First-principles data

| crystal | space group | case | theory | result |
|---|---|---|---|---|
| Cd2SnSiP4 | I-4 | Cr on Si's site | r2SCAN, against HSE06's band edges | E_C − E_D 1.82 eV; acceptor ionization energy 1.25 eV; deepest defect level measured from the nearest band edge 0.70 eV; peak emission energy E_em of the defect 1.04 eV; classical capture barrier 1.31 eV |
| Cd3Te2S | P3m1 | Rh on Cd's site | r2SCAN+rVV10, against HSE06's band edges | E_C − E_D 0.56 eV; deepest defect level measured from the nearest band edge 0.44 eV |